Computed values

When trigonal ScRu₃Sn₂ (space group P3̄m1, No. 164) is calculated with r2SCAN, the mismatch between the filled Ru d states and palladium's is 0.39 eV.